We ran r2SCAN on RhGeTe (Pbca) and found that its r2SCAN gap without the coupling is 0.36 eV. When K₃Nd₃P₄S₁₆ (C2/c) is calculated with r2SCAN+rVV10, the distance to the next valence band is 0.00 eV. We ran r2SCAN on Y8AgGe5 (I-4) and found that its electrons per atom (filled shells, Y 4d) is 2.0, its band centre from the Fermi level (filled shells, Y 4d) is -2.02 eV, its electrons per atom (filled shells, Ag 4d) is 9.7, its band centre from the Fermi level (filled shells, Ag 4d) is -5.40 eV, its electrons per atom (filled shells, Ge 4s) is 1.4 and its band centre from the Fermi level (filled shells, Ge 4s) is -8.25 eV. We ran r2SCAN on Ti6RuRh5 (Immm) and found that its resistivity times mean free path along worst axis is 14.6 ×10⁻¹⁶ Ω m². We ran r2SCAN on Ni2Sn5 (C2/c) and found that its mean Bader basin volume (Ni) is 15.3 Å³ and its mean Bader basin volume (Sn) is 22.8 Å³. When C₂₀H₁₀F₂N₂O₂ (P2₁/c) is calculated with r2SCAN+rVV10, the volume is 9.3 Å³/atom. When MgPd5Zn4 (P4/mmm) is calculated with r2SCAN, the states at the Fermi level is 0.23 per eV per atom. When AgNiCo₄S₈ (F4̄3m) is calculated with r2SCAN, the states at the Fermi level is 0.35 per eV per atom. We ran r2SCAN+rVV10 on CuGa₂Cl₈ (P2₁/c) and found that its magnetisation is 0.042 T. We ran r2SCAN on RbAcPd₂H₆ (C2/c) and found that its formation energy is -0.40 eV/atom. When C₁₄H₂₁NO₂S (P1) is calculated with r2SCAN+rVV10, the mean electron effective mass is 5.40 m_e. When Sc3PdAuIn3 (P-6) is calculated with r2SCAN, the absorption of a small sphere in water (400 to 700 nm) is 18 μm²/μm³ and the absorption of a small sphere in water (700 to 1350 nm) is 4.6 μm²/μm³.